First-principles data

Co5Al2In in I4/mmm was studied in MACE-MPA-0 (machine-learned potential) (remark: doubtful: the cell and its end members may not have kept one structure), where its enthalpy of mixing ΔH_mix from the Im-3m end members Co5Al3 and Co5In3 equals 62.16 meV/atom.